Simulation summary

Formula, Case, Theory, Remark, Result
interstitial H at the interface between SiO₂ and Si₀.₇₅Ge₀.₂₅(110) strained to the Si lattice, "0.4 Å into the amorphous SiO2 from interface 1, bonded to 1 Si at charge +1, bonded to 1 Si at charge -1", TASK, one site in one model; one charge is only metastable; its rebonding leaves an atom further out short of a bond; the same calculation in HSE06 missed its lab check, 0/-1 CTL relative to the Si₀.₇₅Ge₀.₂₅ VBM -0.34 eV
a Si vacancy near the interface of pseudomorphic Si on Si0.75Ge0.25(001), "7.6 Å into the Si0.75Ge0.25 from interface 1, at a site bonded to 1 Ge + 3 Si", r²SCAN, one site in one model; the same calculation in HSE06 missed its lab check, -1/-2 CTL relative to the Si₀.₇₅Ge₀.₂₅ VBM 0.63 eV